Computed values

According to r²SCAN+rVV10, one CH4 molecule in GeS₂ (amorphous) (at one supercell's bottleneck, with a closest H–S contact of 2.37 Å and its centre 2.38 Å from the nearest atom of the empty host) (remark: a learned potential made the glass; the top is approximate, as no saddle converged) has a hop distance over the barrier of 3.4 Å, a Δr_max of the glass atoms (initial to final state of the jump) of 3.1 Å, a single-jump Ea from the less stable side (coarser settings) of 0.10 eV and an energy barrier for that single jump from its lower-energy side at coarser settings of 1.05 eV.

According to optB88-vdW//rev-vdW-DF2, an adlayer of CH3 on Rh(100) (1.16 nm² cell) (remark: a forced packing, past saturation) has a mean adsorption energy per adsorbate at 11.2 per nm² (negative values mean binding) of -1.59 eV.

According to ωB97M-V//ωB97X-D3(BJ), the gas-phase dissociation SeMe(OtBu)⁺ → SeMe⁺ + OtBu (remark: not checked against measurements) has a dissociation energy at 0 K of 3.41 eV.

According to HSE06 ΔSCF on r²SCAN+rVV10 geometries, a surface O atom (bonded to 2 La, and to C of the adsorbate; 0.9 Å above the adsorbate-free surface's top heavy atom) beside intact adsorbed HCOOH on unfunctionalized (0001) face of hexagonal La₂O₃ (0.83 nm⁻² coverage) (remark: its lab check passed, but had no case like this; at best metastable, as a reacted form is lower; a bond of the surface opens; a little less sure, as it converged slowly) has an O 1s BE (vs. E_vac of the adsorbate-free surface, one-point calibration to experiment) of 535.16 eV.

At the HSE06 hybrid DFT level, Na_Al in corundum (alumina) (q = +1, S = 3/2, approximately C3 symmetry) (remark: the ground state is unsure) shows a total spin-up minus spin-down population of the Al atoms of -0.04 electrons, a total spin-up minus spin-down population of the Na atoms of 0.04 electrons and a total spin-up minus spin-down population of the O atoms of 3.00 electrons.

At the r²SCAN+rVV10 level, a ferroelectric Pca2_1 ZrO₂(111) film sandwiched between Ru(0001) electrodes under short-circuit conditions (6 cation planes thick, hcp Ru strained to fit the film, abrupt single-domain model, polarization counted from cubic fluorite, with 1 O added for each outermost cation at its top interface, polarized toward the top interface) (remark: not checked against measurements; includes any change in the interface's reconstruction) shows an uncorrected change in energy on oxygen uptake by the stoichiometric interface, with O₂ at 0 K as reference of -2.72 eV per O added.

According to LAK on r²SCAN geometries, an O atom (bonded to 3 Ga; 3.82 Å from the defect) at interstitial H (charge -1; as a hydroxyl; nearest metals Zn at 2.5 Å, Ga at 2.5 Å, Zn at 2.6 Å, Ga at 2.8 Å and Ga at 3.0 Å) in amorphous gallium zinc oxide with an atomic Ga:Zn ratio of 5:1 (remark: such values missed their lab check; a learned potential made the glass; metals trap two of the electrons) has a ¹⁷O QCC (C_Q) of 5.98 MHz.

According to HSE06 hybrid DFT, In replacing Hf near the interface of an amorphous HfO₂ layer on amorphous In₃GaZn₂O₈ (at a depth of 5.6 Å in amorphous HfO₂ from interface 2, 6-fold coordinated by O) (remark: one site in one model; a metastable level; this method missed its lab check) has a vertical CTL (0 → -1) referenced to the VBM of a-In₃GaZn₂O₈ of 2.53 eV, a structural relaxation energy after vertical charging, q = 0 to q = -1 of 1.41 eV and a total mass-weighted displacement, 0/-1 of 5.7 amu^½ Å.

According to RPBE, substitutional Ag at the Σ5(210)[001] symmetric tilt grain boundary in fcc Cu (0 K tensile test normal to the grain boundary with no lateral cell relaxation, one Ag atom for every 0.14 nm² of boundary, 30-site bicrystal model measuring 3.6 Å in its narrowest direction with a boundary every 12 Å) (remark: not checked against measurements; usually a few % past an instability) has a highest normal stress reached in ideal tensile deformation of 11.3 GPa.

At the LC-ωPBE level, a Si dangling bond (backed by three Si) near the interface of SiO2 on Si(001) (model 3) (0.8 Å into the Si from interface 2, total charge 0, reaction: Si• + NH3 → Si-NH2 + H) (remark: one path at one site in one model; the bonds that change differ from those named; the released atom ends up bonded, not free; the products have a lower arrangement; not checked against measurements) shows a reverse reaction barrier of 0.78 eV.

At the rev-vdW-DF2 level, the band of the Hf-O stretch of OH bonded to Hf and Zn (one mode per cell) at the reacting site after the step O-H* + HfCl4 → O-HfCl3* + HCl on hydroxylated w-ZnO(0001) with a bridging OH density of 5.6 nm⁻² (1.1 nm² supercell) (remark: not checked against measurements; the slab has an unscreened polarization field; the product may have lower forms) shows an infrared intensity I⊥ (per cell, field perpendicular to the surface plane) of 13 km/mol.

According to LAK on r²SCAN geometries, an O atom (bonded to 2 In and 1 Ga; 3.32 Å from the defect) at interstitial H (charge -1; as H on metal; nearest metals In at 1.9 Å, In at 2.1 Å, Ga at 2.8 Å, In at 3.0 Å and Ga at 3.0 Å) in amorphous indium gallium zinc oxide with an atomic ratio of In:Ga:Zn = 1:4:1 (remark: such values missed their lab check; a learned potential made the glass; usually not the lowest form at this charge) has a ¹⁷O QCC (C_Q) of 5.40 MHz.

According to transition-state theory on r²SCAN+rVV10, the reaction AsH2C(CH3)3(g) → AsHC(CH3)3* + H* (dissociative adsorption) at neighbouring atoms of two dimers in one row (bare Si and bare Si) on clean (001) surface of silicon with 2×1 periodicity (surface cell area 2.36 nm²) (remark: this method missed its lab check on barriers; the path was followed in a higher electronic state) has a log10 of the surface reaction rate constant in s⁻¹, starting from the adsorbed state, at 400 °C of 10.3, a log10 of the surface reaction rate constant in s⁻¹, starting from the adsorbed state, at 600 °C of 10.9 and a log10 of the surface reaction rate constant in s⁻¹, starting from the adsorbed state, at 800 °C of 11.3.

At the r²SCAN with HSE06 band edges level, Mnᵢ in B20 ruthenium monosilicide (at the chemical-potential limit giving the lowest formation energy, Δμ(Mn) = -0.42 eV (elemental reference)) (remark: an unsure finite-size correction; a lower state may be missing; the defect may not keep this charge in a larger cell; not checked against measurements) shows an E_f(q = +4, EF = E_VBM) of 4.54 eV.

According to r²SCAN+rVV10, a free-standing (100) film of 6 cation layers cut from cubic (fluorite, Fm-3m) CeO2 (with 1 HF taken up on each face per 29 Å² cell) (remark: the same calculation in HSE06 missed its lab check; sensitive to the arrangement of H; the k-mesh can miss a band edge) has an IP (bulk VBM, average of both sides) of 7.63 eV.

At the HSE06 hybrid DFT level, Zr on Y's site next to interstitial H in cubic Y2O3 in Ia-3 (charge -1, spin 1/2, on the Y site with 6 O at a mean 2.28 Å, about C1 symmetry, nucleus: O with 4 Y at 2.24 to 2.31 Å, 4.08 Å from the atom with the most spin) shows an isotropic hyperfine parameter a for ¹⁷O of -9.37 MHz, an anisotropic ¹⁷O hyperfine coupling constant b (A∥ = a + 2b) of -2.16 MHz, a ¹⁷O quadrupole coupling constant of -0.81 MHz, an EFG asymmetry parameter η of 0.44, a N↑ − N↓ in the atom's Voronoi cell of 0.040 electrons and an atomic s spin population ρs (PAW sphere) of 0.001 electrons.

At the rev-vdW-DF2 level, the reaction Ir(C2H4)2(acac)* → Ir(CH3C(O)CC(CH3)O)(C2H4)2* + H* on Ir(111) precovered with 2.5 acac per nm² (1.61 nm² cell, acac: acetylacetonate) (remark: this method missed its lab check on clean surfaces' barriers; the barrier may be far too high, as the path may not begin at the reactant's lowest pose; it binds differently on the clean surface) shows a ΔEa,app (covered − clean), with gas-phase reference states of 2.11 eV.

At the r²SCAN+rVV10 level, the polar Pca2₁ phase of HfO₂ with 9.38 cat.% Y and 9.38 cat.% V (zero pressure, single Hf₂₆Y₃V₃O₆₄ SQS realization, uniform (no nucleation or domain walls) switching through the tetragonal phase) (remark: not checked against measurements) shows a ferroelectric switching energy barrier of 45.1 meV per formula unit, a ΔE(reversed − initial), same dopant site occupancy of 8.2 meV per formula unit and a ½ΔP on switching, c-axis component of 40.3 μC cm⁻².

According to rev-vdW-DF2, the band of the antisymmetric N-H stretch of weakly hydrogen-bonded NH2 bonded to Hf and Si (one mode per cell) at the reacting site before the step N-Hf(NH2)(NMe2)2* + NH3 → N-Hf(NH2)2(NMe2)* + HNMe2 (earlier: Hf(NMe2)4 binds at N-H and loses NMe2 as HNMe2, then NH3 replaces the grafted group's NMe2 with NH2, releasing HNMe2) on (0001) face of beta-Si₃N₄ carrying 6.0 NH₂ sites and 6.0 NH sites per nm² (1.5 nm² supercell) (remark: such values missed their lab check in r2SCAN+rVV10) has a harm. freq. of 3423 cm-1.

At the optB88-vdW//rev-vdW-DF2 level, the dissociation of adsorbed H₂O into adsorbed OH and H on the Ru(0001) surface precovered with 1.9 MeCp ligands per nm² (1.59 nm² surface supercell) (remark: the same calculation in rev-vdW-DF2 missed its lab check on clean surfaces' barriers; any barrier to entering the layer is left out) shows an apparent activation barrier, referenced to the gas-phase reactant of 0.14 eV.

According to LAK on r²SCAN geometries, an O atom (bonded to 4 In; 2.61 Å from the defect) at two interstitial H from a split H2 (charge 0; as one H on metal and a hydroxyl; the metals nearest to either H are In at 1.9 Å, In at 2.4 Å, Ga at 2.4 Å, In at 2.5 Å and In at 2.9 Å) in amorphous In-Ga oxide (In:Ga = 3:1) (remark: such values missed their lab check; a learned potential made the glass) has a ¹⁷O QCC (C_Q) of -1.69 MHz.

According to r2SCAN meta-GGA, an O vacancy holding two H in amorphous In-Ga oxide (In:Ga = 1:5) (8 sampled sites that can trap electrons, Fermi level at the conduction band minimum) (remark: a learned potential made the glass; not checked against measurements) has a percentage of sites whose stable charge state is +2 of 88 % and a percentage of sites whose stable charge state is 0 of 12 %.

At the rev-vdW-DF2 level, the SiH₂I/HfSi(210) adsorption system (Si-terminated surface, crystal axes chosen so that b < c < a) (remark: this method missed its lab check; some starts fell apart, so it may be short-lived) shows an E_form (ref. SiH₄(g), HI(g), H₂(g)) of -2.33 eV.

At the r²SCAN+rVV10 level, an O vacancy near the interface of an amorphous HfO₂ layer on a WS₂ monolayer (interface 2, 3.0 Å into a-HfO₂, site CN = 4 (Hf), εF at VBM of ML-WS₂, μ set by the O₂ molecule) (remark: one site in one model; not checked against measurements) shows a formation energy for a defect charge of +1 of 4.61 eV and a formation energy for a defect charge of 0 of 6.72 eV.